{"compound": "Pb6SSe3Te2", "space_group": "P3m1", "system": "Li substituting for Pb (site 6 of 6), 1 in 18", "method": "r²SCAN", "energy of substitution [eV]": -0.32}
{"compound": "TaMoS4", "space_group": "P-6m2", "system": "Nb_{Mo} center, 1 of 4 replaced", "method": "vdW-DF-cx", "energy of substitution [eV]": -0.65}
{"compound": "ordered Cd0.5Zn0.5S", "space_group": "R3m", "system": "Ga_{Zn} center (site 2 of 2), 1 of 8 replaced", "method": "GGA-PBEsol", "remark": "doubtful", "energy of substitution [eV]": 1.21}
{"compound": "CdCl2(001) surface", "space_group": "Pnnm", "system": "3.9 Å thin film", "method": "DFT-LDA", "electron affinity (EA) [eV]": 4.85}
{"compound": "Be4ReGa", "space_group": "F-43m", "system": "Cd_{Ga} center, 1 of 4 replaced", "method": "GGA-PBE", "density of states within about 0.4 eV of the Fermi energy [states/eV per atom]": 0.465}
{"compound": "Sc2YN3", "space_group": "I4/mmm", "method": "GGA-PBEsol", "average volume per atom [A^3/atom]": 12.3}
{"compound": "ZrPt", "system": "(001) film, about 8 Å thick, with Ni for the outermost Pt", "method": "GGA-PBEsol", "workfunction [eV]": 3.89}
{"compound": "Co2Ni2GeSi3", "space_group": "Amm2", "method": "LAK", "density of states within about 0.4 eV of the Fermi energy [states/eV per atom]": 0.248, "DOS spin polarization near EF [%]": -31.94, "maximum spin magnetic moment on a single atom [μB]": 1.003}
{"compound": "Ga2Te3", "space_group": "Cc", "system": "(010) surface, 6.4 Å film", "method": "GGA-PBE", "E_surf [J m⁻²]": 0.25}
{"compound": "ordered Hf0.75Zr0.25O2", "space_group": "Amm2", "system": "Va_{Hf}[0] center (site 2 of 2), 24-atom supercell, referenced to the pure elements", "method": "GGA-PBEsol", "remark": "doubtful: it includes the strain energy of another functional's geometry", "E_f [eV]": 17.29}
{"compound": "ordered Hf0.5Zr0.5N(11-20) surface", "space_group": "P-6m2", "system": "4.8 Å thin film", "method": "MACE-MPA-0 (machine-learned potential)", "E_surf [J m⁻²]": 2.24}
{"compound": "α-quartz SiO2", "space_group": "P3121", "system": "B substituting for Si, 16.7% B", "method": "B3LYP", "calculated largest gap near EF [eV]": 6.216, "calculated energy gap between occupied and unoccupied states [eV]": 0.000, "net magnetic moment of the simulation cell (spin only) [μB]": 1, "maximum spin magnetic moment on a single atom [μB]": 0.237, "expt.": "undoped SiO2 (quartz, P3121): band gap = 9.0 eV (approximate)"}
{"compound": "MgCu2O3", "space_group": "Pmmn", "method": "GGA-PBE", "ΔHf [eV per atom]": -1.22}
{"compound": "GaSe", "space_group": "C2/m", "system": "sheet, 2 layers", "method": "HSE06@PBE", "IP [eV]": 5.48, "expt.": "GaSe (phase not stated): ionisation energy = 5.4 eV"}
{"compound": "HfZrTiN3(010) surface", "space_group": "Imm2", "system": "9.0 Å thin film", "method": "GGA-PBE", "mean NN distance [Å]": 2.147, "slab thickness d between the centres of the outermost atoms [Å]": 6.852, "minimum distance between any two atoms [Å]": 2.061}
{"compound": "SnGeSi4", "space_group": "P-1", "system": "Si_{Ge}[0] center, calculated in a cell of 36 atoms", "method": "GGA-PBEsol", "average nearest-neighbor outward relaxation at the defect site [Å]": -0.034, "maximum displacement of a host atom from its unrelaxed position [Å]": 0.037}
{"compound": "ZrTiTa12", "space_group": "R-3", "method": "GGA-PBEsol", "average volume per atom [A^3/atom]": 17.8}
{"compound": "Al3P2As", "space_group": "P3m1", "system": "(11-20) surface, 5.9 Å film", "method": "PBE+D3", "IP [eV]": 5.28}
{"compound": "TiTaSi4", "space_group": "F222", "method": "GGA-PBEsol", "density of states within about 0.2 eV of the Fermi energy [states/eV per atom]": 0.253}
{"compound": "In3GaSe3S", "space_group": "Pm", "system": "2D slab, 1 layer thick", "method": "r²SCAN", "remark": "doubtful", "electron affinity (EA) [eV]": 4.08}
{"compound": "MgInAlO4", "space_group": "R3m", "system": "Mg_{Al}[0] center, 28-atom supercell, referenced to the pure elements", "method": "PET-OMat-S (machine-learned potential)", "E_f [eV]": 2.72}
{"compound": "ilmenite-type ZnSnO3(0001) surface", "system": "9.5 Å thin film", "method": "GGA-PBE", "E_surf [J m⁻²]": 0.34}
{"compound": "CdTe", "system": "(110) thin film, ≈9 Å thick, Te → S substitution at the outermost Te sites", "method": "GGA-PBE", "electron affinity (EA) [eV]": 4.57}
{"compound": "Cu2Al3", "space_group": "P-3m1", "method": "PBE+D3(BJ)", "calculated energy gap [eV]": 0.00}